Calculated properties

Sn8Ge7Si (space group P3m1), neutral Sn vacancy (site 4 of 8), 48-site supercell / r²SCAN+SOC / density of states within about 0.4 eV of the Fermi energy 0.175 states/eV per atom
Y3C(010) (space group Immm), 9.9 Å slab / HSE12s / density of states within about 0.2 eV of the Fermi energy 0.742 states/eV per atom
orthorhombic lanthanum yttrium oxide (space group Pnma) / hybrid DFT (HSE06) / ΔEf -3.61 eV atom⁻¹
CoPd3(11-20) (space group R-3m), 8.1 Å slab / DFT (r2SCAN) / work function φ 4.59 eV
YTe2 (space group C2/m) / DFT-PBEsol / mean atomic volume 29.2 A^3/atom
NiBi2F8, sheet / LDA+U / maximum site-projected spin moment 1.757 Bohr magnetons
full-Heusler Ba2AuSb(110), 14.3 Å slab / HISS / computed smallest direct gap 1.090 eV
VMn5Ga4(110) (space group P4/mmm), 6.0 Å slab / PET-OMat-S (machine-learned potential) / surface formation energy 1.43 J m-2